DFT results

| formula | space group | method | colour CIELAB (L*) | colour CIELAB (a*) | colour CIELAB (b*) | colour CIELAB (C*) |
|---|---|---|---|---|---|---|
| Sr2PdCuAs4 | Amm2 | r2SCAN meta-GGA | 72 | 3 | 10 | 11 |
| Fe₃Ir | Fm3̄m | r2SCAN meta-GGA | 80 | -2 | 8 | 8 |
| Ca₂CuAuP₂ | P6̄m2 | r2SCAN meta-GGA | 74 | 0.00 | 3 | 3 |
| Hf2CrIn | P4/mmm | r2SCAN meta-GGA | 77 | 4 | -6 | 7 |
| Ca2BiS | R-3m | r2SCAN+rVV10 | 65 | 16 | 22 | 27 |
| Ca₃PtSi₃ | C2/m | r2SCAN meta-GGA | 69 | 0.00 | -4 | 4 |
| Mg3AgIn2 | P4/mmm | r2SCAN meta-GGA | 93 | 1 | 1 | 2 |
| Hf₃RuZn₂ | P4/mmm | r2SCAN meta-GGA | 80 | 0.00 | 5 | 5 |
| ordered RuGa₀.₅Al₀.₅ | Fm3̄m | r2SCAN meta-GGA | 60 | 18 | -14 | 23 |
| Hf4ZnGa11 | P4mm | r2SCAN meta-GGA | 82 | 0.00 | -1 | 1 |
| Sc₃AsN | Cmcm | r2SCAN meta-GGA | 63 | 8 | -1 | 8 |
| NbNi₃Au₂ | Cmmm | r2SCAN meta-GGA | 83 | -1 | -3 | 3 |
| LaMn2Si2 | I4/mmm | r2SCAN meta-GGA | 76 | -2 | 3 | 4 |
| Ca₄In₂Sn₅ | P2/m | r2SCAN meta-GGA | 87 | 0.00 | 4 | 4 |
| MgRhAuIn | P4mm | r2SCAN meta-GGA | 80 | 4 | 14 | 14 |
| Y₄SiAsTe₂ | P2/m | r2SCAN+rVV10 | 65 | 1 | 1 | 2 |
| Ca2Ni6GeC | R-3m | r2SCAN meta-GGA | 76 | 3 | 7 | 8 |
| MgPt₆Cu | Fm3̄m | r2SCAN meta-GGA | 87 | 1 | 5 | 5 |
| Ba6Ag5Ge | Immm | r2SCAN meta-GGA | 67 | 1 | -12 | 12 |
| Sr₂AgSn₅ | I4mm | r2SCAN meta-GGA | 84 | -1 | 0.00 | 1 |
| CeRu3B2 | P6/mmm | r2SCAN meta-GGA | 80 | -4 | 6 | 7 |
| Cu₂AuAl | I4/mmm | r2SCAN meta-GGA | 82 | 6 | 4 | 7 |
| TiNbSe4 | C2/m | r2SCAN+rVV10 | 63 | 11 | 9 | 14 |
| Ca₂Pt₄Sn₃Sb | P4̄m2 | r2SCAN meta-GGA | 82 | -5 | 16 | 17 |